DFT results

Q: What does DFT-LDA give for RbNaMgO$_{2}$ [C2/c] (at 15 GPa)?
A: The mean atomic volume is 12.9 Å³ per atom.

Q: What does PBEsol+D3(BJ) give for AgCdI$_{3}$ [C2/m]?
A: The mean atomic volume is 31.7 Å³ per atom.

Q: What does r²SCAN give for Ba2HgO2Cl2 [C2/m]?
A: The mean atomic volume is 24.9 Å³ per atom.

Task: estimate the rMS-RPBEl result for SrCo$_{2}$Al$_{9}$ [P6/mmm].
Answer: mean atomic volume 17.7 Å³ per atom

Q: What does HSE give for K$_{2}$HgSiS$_{3}$Se [Cm]?
A: The mean atomic volume is 26.8 Å³ per atom.

Task: estimate the SevenNet-l3i5 (machine-learned potential) result for RbKMgGeO4 [I-4].
Answer: mean atomic volume 16.9 Å³ per atom

Task: estimate the GGA-PBEsol result for GaAl$_{5}$P$_{5}$As [Cm] (at 3 GPa).
Answer: mean atomic volume 20.1 Å³ per atom

Q: What does HSE give for BaSrCu$_{3}$O$_{5}$ [Amm2] (-3% biaxial strain parallel to (001))?
A: The mean atomic volume is 14.6 Å³ per atom.

Task: estimate the rVV10 result for Hf2PtSe4Te2 [Cm].
Answer: mean atomic volume 26.4 Å³ per atom

Q: What does PET-OMat-S (machine-learned potential) give for NiCu$_{2}$ [P$\bar{3}$m1]?
A: The mean atomic volume is 11.3 Å³ per atom.

Task: estimate the r²SCAN result for TaNb$_{2}$C$_{2}$ [P4/mbm].
Answer: mean atomic volume 12.1 Å³ per atom

Task: estimate the r2SCAN+D3(BJ) result for InGa$_{2}$AlAs$_{4}$ [Pmm2] (-0.8% biaxial strain parallel to (001)).
Answer: mean atomic volume 23.6 Å³ per atom

Task: estimate the vdW-DF result for Ta$_{3}$RuCd$_{2}$ [P4/mmm].
Answer: mean atomic volume 18.7 Å³ per atom

Task: estimate the GGA-PBEsol result for Li$_{3}$AgBr$_{2}$ [I4/mmm].
Answer: mean atomic volume 19.8 Å³ per atom

Q: What does r²SCAN give for CuAl$_{7}$ [C2/m]?
A: The mean atomic volume is 15.3 Å³ per atom.

Task: estimate the MS-PBEl result for Pb$_{2}$Sn$_{2}$S$_{3}$Se [R3m].
Answer: mean atomic volume 26.7 Å³ per atom